First-principles data

## Ge2 P2 Sr1 (space group P4_2mc)
HSE06 results
calculated band-gap energy: 1.12 eV

## Hf1 O6 V2 (space group Cm)
HSE06 results
calculated band-gap energy: 2.77 eV

## Ag4 In3 La2 Mg1 (space group P-4m2)
r2SCAN results
calculated band-gap energy: 0.00 eV

## Br1 Cl1 Cu1 O2 Pb2 (space group Cm)
r2SCAN+rVV10 results
calculated band-gap energy: 0.70 eV

## Na2SiO2(OH)2·4H2O (space group P-1)
HSE06 results
calculated band-gap energy: 6.41 eV

## C10H8F5O4Re (space group P-1)
HSE06 results
calculated band-gap energy: 3.30 eV

## sodium tellurite (space group P2_1/c)
r2SCAN results
calculated band-gap energy: 3.69 eV

## Cu5 Pd6 Sn1 (space group Cmmm)
r2SCAN results
calculated band-gap energy: 0.00 eV

## Cu2 Mg1 Sc1 (space group P6_3/mmc)
r2SCAN results
calculated band-gap energy: 0.00 eV

## O1 Pu1 Tl1 (space group P4/nmm)
HSE06 results
calculated band-gap energy: 0.00 eV

## Am1 La1 Mn2 O6 (space group Pmc2_1)
HSE06 results
calculated band-gap energy: 1.44 eV

## O7 P2 V1 Zn1 (space group P-1)
HSE06 results
calculated band-gap energy: 2.98 eV